Calculated properties

According to MACE-MPA-0 (machine-learned potential), intermetallic Nb5Co (P2/m) has a frequency of the highest optical mode at Γ in the computed cell of 226.0 cm^-1.